Within r²SCAN, LiSn2P2 in R-3m is found to have a total magnetic moment per atom of 0.00 Bohr magnetons per atom.
Within r2SCAN+D4, SbN2S2Cl5 in C2/m is found to have a volume per atom of 29.3 A^3/atom.
Within r²SCAN, MgTa$_4$H$_6$ in P$\bar{1}$, triclinic is found to have a formation energy per atom of -0.20 eV/atom.
Within r2SCAN+rVV10, KHBOF$_3$ in P2$_1$, monoclinic is found to have a volume per atom of 11.8 A^3/atom.
Within r²SCAN, Zr2Al3Si in P63/mmc is found to have a volumetric mass density of 4.76 g/cm^3, a cohesive energy of 5.01 eV/atom and a density of states at the Fermi level of 0.423 per eV per atom.
Measurements on BaAg2SiSe4 (tetragonal, I-42m) find a density of 5.631 g/cm³ (calculated from X-ray cell). BaAg2SiSe4 in I222 was studied in r2SCAN+rVV10, where its volumetric mass density equals 5.61 g/cm^3, its energy relative to competing phases equals -13 meV atom⁻¹ and its cohesive energy equals 3.94 eV/atom.
Within r2SCAN+U, K$_2$ScCrO$_4$ in P2/m, monoclinic is found to have a volume per atom of 12.8 A^3/atom.
Within r²SCAN, Ca2GaSe in Cmcm is found to have a volume per atom of 26.2 A^3/atom.
RaCaI$_4$ in P2/c, monoclinic was studied in HSEsol, where its calculated band gap E$_g$ equals 4.63 eV.
Lu$_2$Co$_{11}$Ni$_6$ in R$\bar{3}$m, rhombohedral was studied in r²SCAN, where its total magnetic moment per atom equals 1.14 Bohr magnetons per atom.
Within the Bethe-Salpeter equation (on r2SCAN's bands, from HSE06's gap), Ba2HfSnO6 in P4/mmm (gap: HSE06) is found to have a first bright exciton energy (based on the HSE06 gap) of 5.10 eV.
Ca$_2$Ge$_2$ICl$_5$ in P$\bar{3}$m1, trigonal was studied in r2SCAN+rVV10, where its formation energy per atom equals -1.83 eV/atom.
Within r²SCAN, Chevrel-phase SrMo$_6$S$_8$ is found to have a volumetric mass density of 5.25 g/cm^3, an energy relative to competing phases of -40 meV atom⁻¹, a cohesive energy of 5.00 eV/atom and a density of states at the Fermi level of 0.36 per eV per atom.
Within PBEsol, Rh$_2$TiAl in Fm$\bar{3}$m, cubic is found to have a volume per atom of 13.8 A^3/atom.
K$_2$PdBrF$_3$ in Amm2, orthorhombic was studied in r2SCAN+rVV10, where its calculated band gap E$_g$ equals 1.25 eV.
chalcopyrite CuBS$_2$ (shells: Cu 3d S 3p) was studied in PBE-1/2 on Cu 3d and S 3p, where its difference between the minimum direct gap and the fundamental gap in PBE-1/2 applied to Cu 3d and S 3p equals 0.02 eV.